{"formula": "wurtzite aluminum nitride", "sg": "No. 186", "case": "Pd on the Al site (Pd_Al), charge -2, spin 1/2, about Cs symmetry, nucleus: Al with 4 N at 1.82 to 1.92 Å, 3.09 Å from the atom with the most spin", "xc": "r2SCAN on HSE06 geometries", "²⁷Al quadrupolar coupling constant [MHz]": -6.57, "local spin population from Voronoi analysis [electrons]": 0.003}